Simulation summary

We ran r²SCAN on Fr2RbCuF6 (space group Fm-3m) and found that its sizes of spin moments (with spin-orbit coupling, Cu) is 1.21 μB.
We ran r2SCAN+rVV10 on Ta2NbSe4S2 (space group No. 156) and found that its sizes of spin moments (with spin-orbit coupling, Ta) is 0.35 μB, its sizes of spin moments (with spin-orbit coupling, Nb) is 0.42 μB and its net spin moment (with spin-orbit coupling) is 2.15 μB per formula unit.
We ran r²SCAN on Cu2UO2(PO4)2 (space group No. 12) and found that its sizes of spin moments (with spin-orbit coupling, Cu) is 0.71 μB.
When KCrSn2Br8 (space group No. 2) is calculated with r2SCAN+U+rVV10, the sizes of spin moments (with spin-orbit coupling, Cr) is 2.90 μB and the net spin moment (with spin-orbit coupling) is 3.00 μB per formula unit.
When NpS4Cl4 (space group No. 12) is calculated with r2SCAN+rVV10, the sizes of spin moments (with spin-orbit coupling, Np) is 2.71 μB and the net spin moment (with spin-orbit coupling) is 2.90 μB per formula unit.
When RbPuSnBr6 (space group P1) is calculated with r2SCAN+rVV10, the sizes of spin moments (with spin-orbit coupling, Pu) is 4.62 μB and the net spin moment (with spin-orbit coupling) is 4.86 μB per formula unit.
We ran r2SCAN+rVV10 on Pu(HPO3)2 (space group No. 164) and found that its sizes of spin moments (with spin-orbit coupling, Pu) is 3.38 μB.
We ran r²SCAN on Cs2HgOsF6 (space group No. 12) and found that its sizes of spin moments (with spin-orbit coupling, Os) is 0.94 μB and its net spin moment (with spin-orbit coupling) is 1.88 μB per formula unit.
We ran r2SCAN+rVV10 on Sr3Ce2UP6 (space group No. 12) and found that its sizes of spin moments (with spin-orbit coupling, Ce) is 0.58 μB and its sizes of spin moments (with spin-orbit coupling, U) is 1.31 μB.
We ran r2SCAN+rVV10 on Cs3Bi2PuTe6 (space group C2/m) and found that its sizes of spin moments (with spin-orbit coupling, Pu) is 4.80 μB and its net spin moment (with spin-orbit coupling) is 4.86 μB per formula unit.
We ran r2SCAN+U on NaBaUO4 (space group I4mm) and found that its sizes of spin moments (with spin-orbit coupling, U) is 0.80 μB.
We ran r2SCAN+rVV10 on PuCI (space group C2/m) and found that its sizes of spin moments (with spin-orbit coupling, Pu) is 4.03 μB.
When ZrTi2AuN (space group P4/mmm) is calculated with r²SCAN, the sizes of spin moments (with spin-orbit coupling, Ti) is 0.40 μB.
We ran r²SCAN on LaMgIrO6 (space group P312) and found that its sizes of spin moments (with spin-orbit coupling, Ir) is 0.70 μB and its net spin moment (with spin-orbit coupling) is 1.82 μB per formula unit.
We ran r2SCAN+U+rVV10 on RbPbCo2Cl8 (space group No. 148) and found that its sizes of spin moments (with spin-orbit coupling, Co) is 2.59 μB and its net spin moment (with spin-orbit coupling) is 6.58 μB per formula unit.
When FrSeF6 (space group No. 166) is calculated with r²SCAN, the sizes of spin moments (with spin-orbit coupling, Se) is 0.16 μB.